Simulation summary

Within r²SCAN, Pd2Ag (C2/m) is found to have a field gradient Vzz (Ag) of -1.54 ×10²¹ V/m² and a field gradient's asymmetry (Ag) of 0.60. CrSnRuO6 (P4_2nm) was studied in r²SCAN+U, where its bulk modulus equals 220 GPa. Within r²SCAN, Ni2Rh6Pd (C2/m) is found to have a magnetisation of 0.50 T and a spin polarisation at Fermi level of 12 %. La3Pd3Zn (Cmcm) was studied in r²SCAN, where its colour CIELAB (L*) equals 78, its colour CIELAB (a*) equals 1, its colour CIELAB (b*) equals 14 and its colour CIELAB (C*) equals 14. CsKSnO3 (C2/c) was studied in r²SCAN, where its volume equals 20 Å³ per atom. Within r²SCAN, BaAu2Al2 (I4/mmm) is found to have an interband ε2 (3 eV) of 5.9 and an interband ε2 (5 eV) of 6.5. Ti3Ni4P4 (Pm) was studied in r²SCAN, where its resistivity times mean free path along worst axis equals 98.3 ×10⁻¹⁶ Ω m². Within r²SCAN+rVV10, Rb2MgTlSb2 (Ibam) is found to have a unscreened plasma energy of free electrons of 2.15 eV, a least unscreened plasma energy over polarisations of 0.10 eV, a lowest plasmon of 10.19 eV, an interband onset of 0.74 eV, a sunlight absorbed by an opaque piece of 67 % and a daylight through a 10 nm film of 41 %.